- rhombohedral VMn₆AgO₁₂ (R-3, No. 148): PBE+U total magnetic moment per atom 1.2 μ_B/atom
- fluorite-type PtAl2 (Fm-3m): RPBE density of states within about 0.2 eV of the Fermi energy 0.404 states/eV per atom, average electron speed at the Fermi level 9.820 10⁵ m/s
- orthorhombic VTiSi₄ (Amm2, No. 38), +3.6% biaxial strain in the (001) plane: PBEsol theoretical E_gap 0.0 eV
- cubic Fe₂Y (Fd-3m, No. 227): PBE (remark: doubtful: it includes the strain energy of another functional's geometry) ΔHf 0.0 eV per atom
- monoclinic MoWS₂Se₂ (Cm, No. 8), +1.5% biaxial strain in the (100) plane: r2SCAN+rVV10 harmonic average of the effective mass of holes over crystal directions 0.706 m₀
- tetragonal AlTi (P4/nmm, No. 129), +3% uniaxial strain along [110], other dimensions held: PBE density of states within about 0.2 eV of the Fermi energy 0.959 states/eV per atom
- RbTlBi2O4 (C2): PBE theoretical density 6.912 g/cm3, average nearest-neighbor distance ⟨dNN⟩ 2.285 Å, unit-cell parameter a 7.869 Å, lattice constant b 9.734 Å, c 5.958 Å, conventional-cell β 125.6 deg
- orthorhombic Hf₂CaBaO₆ (Amm2, No. 38): MACE-MPA-0 (machine-learned potential) V/N 14 Å³/atom
- tetragonal NiTiSi₄ (P4/mmm, No. 123), on the lattice of CoNiSi4: LDA theoretical E_gap 0.0 eV
- 24R-SiC: PBE harmonic average of the effective mass of holes over crystal directions 0.614 m₀ [measured: SiC (α, hexagonal, P63mc): hole mass 1 m_e]
- Ge2ZrHfO6 (P4/mmm): r2SCAN (remark: doubtful: it includes the strain energy of another functional's geometry) ΔHf -2.3 eV per atom
- SnSiO4 (P63), -2% biaxial strain in the (0001) plane: PBE unit-cell parameter a 5.277 Å, c 9.530 Å, theoretical density 3.046 g/cm3, average nearest-neighbor distance ⟨dNN⟩ 1.687 Å, minimum distance from O to its nearest neighbors 1.626 Å, longest O–neighbour distance in the first coordination sphere 1.649 Å
- Sc2PdIn (F-43m): PBEsol theoretical E_gap 0.0 eV
- rhombohedral CoRuSi₄ (R-3m, No. 166): r2SCAN density of states within about 0.4 eV of the Fermi energy 0.370 states/eV per atom
- α-MoSi₂ (I4/mmm, No. 139), at 4 GPa: PBEsol density of states within about 0.2 eV of the Fermi energy 0.085 states/eV per atom
- orthorhombic AlCsBrF₂ (Imm2, No. 44): PBE electron effective mass 1.52 m₀
- Zr4HfCN4 (R3m): MACE-MPA-0 (machine-learned potential) stiffness matrix element C44 165.8 GPa, Hill-averaged Poisson ratio 0.260, isotropic aggregate VP 7.441 km s⁻¹, transverse acoustic velocity vT in polycrystalline form 4.237 km s⁻¹, Debye characteristic temperature from elastic data 607.7 K
- monoclinic Ga₇Ni₂Mn₃ (C2/c, No. 15): PBE total magnetic moment per atom 0.0 μ_B/atom
- MnZnS2 (Cm), -1.5% biaxial strain in the (010) plane: PBEsol V/N 19 Å³/atom
- monoclinic GaIn₃N₄ (Pm, No. 6), +2% uniaxial strain along [010]: PBEsol V/N 14 Å³/atom
- Al2PSb (R3m), -1.5% biaxial strain in the (10-10) plane, other dimensions held: PET-OMAD-S (machine-learned potential) (remark: without LO-TO splitting) top zone-centre optical mode 427 cm^-1
- monoclinic VNbTa₂O₁₀ (Pm, No. 6), -2.4% biaxial strain in the (001) plane: r2SCAN unit-cell parameter a 3.828 Å, lattice constant b 3.689 Å, c 12.97 Å, theoretical density 6.037 g/cm3, average nearest-neighbor distance ⟨dNN⟩ 1.840 Å, minimum distance from V to its nearest neighbors 1.608 Å
- trigonal Ga₃SbBi₂ (P3m1, No. 156), on the lattice of In3SbBi2: PBE density of states within about 0.2 eV of the Fermi energy 0.164 states/eV per atom
- Ga2Al2SbAs3 (Amm2), +0.75% uniaxial strain along [010]: BLYP+D3(BJ) V/N 25 Å³/atom
- MgAl (Fd-3m): PBEsol V/N 19 Å³/atom
- WMoS4 (P-6m2): rev-vdW-DF2 lowest optical-branch frequency at the BZ center (negative for an imaginary mode) 28.87 cm^-1
- trigonal Mo₂W₂S₃Se₅ (P3m1, No. 156), +0.75% biaxial strain in the (0001) plane: PBE+D3(BJ) (remark: doubtful) electron effective mass 0.58 m₀
- monoclinic Sc₂GeSiO₇ (Cm, No. 8): revPBE (remark: doubtful) harmonic average of the effective mass of holes over crystal directions 2.977 m₀
- monoclinic GeSi₅N₈ (Pm, No. 6), +0.8% biaxial strain in the (010) plane: MACE-MPA-0 (machine-learned potential) V/N 11 Å³/atom
- Bi₂Sb₂STe₅, freestanding sheet: optB88-vdW (remark: doubtful) electron affinity (EA) 4.9 eV
- rhombohedral OsMgP₂ (R3m, No. 160): SevenNet-l3i5 (machine-learned potential) (remark: without LO-TO splitting) top zone-centre optical mode 479 cm^-1
- trigonal Mo₂SSe₃ (P-3m1, No. 164), P-3m1 order with 5% unlike pairs: PBE (remark: doubtful: it includes the strain energy of another functional's geometry) configurational energy (P-6m2 ordering taken as zero) -1.722 meV/atom